| compound | space group | system | functional | remark | result |
|---|---|---|---|---|---|
| CH3CH2OH on Cu(111) | - | - | optB88-vdW//rev-vdW-DF2 | the same calculation in rev-vdW-DF2 missed its lab check | adsorption energy, with more negative values meaning stronger binding -0.55 eV; formation energy w.r.t. CH4(g) + H2O(g) + H2(g) 1.09 eV |
| the aqueous cleavage of the Si-Si bond of Si(SiH3)2(OH)-SiH3 (a cluster model of silicon) by water | - | 6 further explicit waters, in pure water, an alternative to the lowest path found, associative path | PBE0-D3(BJ)/SMD//B3LYP-D4 | this method missed its lab check | Gibbs energy of activation at 25 °C taken as the largest increase from the reactants or any preceding minimum 100.6 kJ/mol |
| amorphous Si3N4 with surface densities of 4.3 NH2 and 4.3 NH per nm² | - | reaction C5H7O2* + H2 → Hacac + H* at a full inhibitor layer of acetylacetone (enol) (bound by Hacac + NH2* → C5H7O2* + NH3; 3.4 per nm²), in-plane cell area 1.16 nm², pressure of the gas 10 Pa | transition-state theory on ωB97M-V//r2SCAN+rVV10 | r2SCAN+rVV10 missed its lab check on layers' densities and losses; a higher saddle may lie on the way; its edge-sharing tetrahedra may be unusually reactive; one patch of a glass that a learned potential made; the loss may only thin the layer; the slab has a lower form | log10 of the site-normalised net rate (s⁻¹) at 150 °C, parallel reactions not considered -24.3; log10 of the site-normalised net rate (s⁻¹) at 250 °C, parallel reactions not considered -19.2; log10 of the site-normalised net rate (s⁻¹) at 350 °C, parallel reactions not considered -15.7; log10 of the site-normalised net rate (s⁻¹) at 450 °C, parallel reactions not considered -13.1 |
| gas-phase dissociative electron attachment e⁻ + nPrNH2 → NH2CH2CH2⁻ + CH3 | - | parent molecule: propylamine | PBE0-D3(BJ)//ωB97X-D3(BJ) | not checked against measurements | thermochemical threshold at 0 K 3.57 eV |
| one Au atom adsorbed on a freestanding 1H-MoS2 monolayer bearing one upper-surface V_S, at 4% biaxial tension | - | binding site reached from above the sheet | r2SCAN+rVV10 | this method missed its lab check | signed height from the midplane of the layer, positive above 1.79 Å |
| Nb7As4 | C2/m, No. 12 | r2SCAN-optimized geometry with lattice parameters b < c < a | LAK + Boltzmann transport with a constant mean free path | the same calculation in r2SCAN missed its lab check | apparent Hall density at T = 295 K based on the magnitude of the average RH 7.28 ×10²² cm⁻³; ratio of Hall mobility to mean free path (in nm) at 295 K 0.385 cm2/V·s |
| a-In2O3 | - | In atom (bonded to 5 O; 3.94 Å from the defect) at an O vacancy holding one H (charge +1; as H on metal; the missing O was bonded to 3 In; nearest metals In at 1.6 Å, In at 2.2 Å, In at 2.4 Å, In at 3.1 Å and In at 3.8 Å) | r²SCAN | not checked against measurements; a learned potential made the glass; includes a lasting rearrangement of the glass; without the cell's charged background, about 0.2 eV higher per unit of positive charge; with the core hole its sign may differ | initial-state In 1s core-level binding energy shift relative to the In average in the defect-free film -0.25 eV; In 1s binding energy shift without final-state effects, relative to the same atom in the absence of the defect -0.35 eV |
| ion-pair process e⁻ + RuH(CO)4 → [RuH(CO)3]⁻ + [CO]⁺ + e⁻ (gas phase) | - | - | PBE0-D3(BJ)//ωB97X-D3(BJ) | not checked against measurements | thermochemical threshold at 0 K 13.31 eV |
| decomposition of surface-bound N2 to 2 surface-bound nitrogen atoms on Mo(110) already carrying 10.7 F per nm² | - | surface cell area 1.12 nm² | harmonic transition-state theory on RPBE//rev-vdW-DF2 | the layer rearranges into a higher form than its reference, and a lower one may exist; the layer has a lower arrangement that the search missed | log10(k1/s⁻¹), forward step, T = 200 °C 4.7; log10(k1/s⁻¹), forward step, T = 300 °C 6.2; log10(k1/s⁻¹), forward step, T = 400 °C 7.3; log10 of the backward rate constant in site⁻¹ s⁻¹ at 300 °C and unit coverages -11.3 |
| 2H-MoTe2 (P63/mmc) with 12.5% of the Mo atoms replaced by Ta (1.6×10²¹ cm⁻³) | - | bulk layered structure, periodically repeated neutral impurities, r2SCAN+rVV10 lattice of the pure host, spin-orbit coupling not included | TASK on r2SCAN+rVV10 geometries | not checked against measurements | theoretical band gap Eg of the undoped host 1.085 eV |
| surface-bound MoOBr3 on silicon-terminated tetragonal MoSi2(112) | - | - | r2SCAN+rVV10//rev-vdW-DF2 | the same calculation in rev-vdW-DF2 missed its lab check; some starts fell apart, so it may be short-lived | adsorption energy, with more negative values meaning stronger binding -4.02 eV; formation energy relative to Mo(s), HBr(g), H2O(g) and H2(g) -4.78 eV |
| W(110) (clean surface) | - | (tert-butylimido)tris(dimethylamido)tantalum adsorbed on a full inhibitor layer of butanethiol (bound by BuSH → C4H9* + S* + ½ H2; 2.7 per nm²), less one molecule per cell,, in-plane cell area 1.48 nm², pressure of the gas 10 Pa | transition-state theory on r2SCAN+rVV10 | not checked against measurements; the inhibitors move aside, over an unknown barrier; with estimated vibrations | log10(θ) at adsorption-desorption equilibrium for the intact molecule, 250 °C, reactions ignored -8.7 |
| Co | P63/mmc | H migration by the interstitial mechanism, ferromagnetic, no tunneling, in the slowest direction, nearly isotropic | PBEsol + harmonic transition-state theory on rescaled RPBE geometries and vibrations | the same calculation in RPBE missed its lab check on activation energies | log₁₀[D(100 °C)/(m² s⁻¹)] -15.2; log₁₀[D(400 °C)/(m² s⁻¹)] -11.1; log₁₀[D(800 °C)/(m² s⁻¹)] -9.3; activation energy for diffusion from the Arrhenius slope at 400 °C 0.67 eV; log₁₀[D₀/(m² s⁻¹)] at 400 °C -6.1 |
| aqueous equilibrium [Cd(H2O)7]²⁺ + C2H4O7P2⁴⁻ ⇌ [Cd(C2H4O7P2)(H2O)4]²⁻ + 3 H2O | - | ligand, in any protonation state: 1-hydroxyethane-1,1-diphosphonate | PBE0-D3(BJ)/SMD//B3LYP-D4 with no outer waters | the same calculation in ωB97M-V/SMD missed its lab check; the method's mean absolute error on like measurements is 8.8 log units | log10 of the association constant at 25 °C 29.2 |
| amorphous SiO2 with an OH coverage of 4.1 nm⁻² | - | etch step (*O)3Si(OH) + HF(g) → (*O)2SiF(OH) + *OH (HF breaking the Si-O back bond, with a neighbouring group of the surface as the proton's relay), site with one Si atom initially bonded to four O atoms (1.60, 1.63, 1.64, 1.64 Å), 1.45 nm² surface cell | r2SCAN+rVV10 | one patch of a glass that a learned potential made; one site of one small amorphous model; the saddle covers only a later part of the step; the surface is metastable, as it has a lower form | ZPE correction to Ea (from the adsorbed state) -0.05 eV; ZPE(TS) − ZPE(separated reactants) 0.03 eV |
| amorphous InGaZnO4 quenched at 270 K/ps | - | O atom (bonded to 1 In and 2 Ga; 2.87 Å from the defect) at an O vacancy holding one H (charge +1; as H on metal; the missing O was bonded to 2 In and 1 Ga; nearest metals Ga at 1.5 Å, In at 2.2 Å, In at 2.7 Å, Ga at 3.5 Å and Ga at 3.6 Å) | r²SCAN | such values missed their lab check; a learned potential made the glass | ¹⁷O NMR quadrupolar coupling parameter C_Q 5.67 MHz; asymmetry parameter of the nuclear quadrupole interaction 0.56 |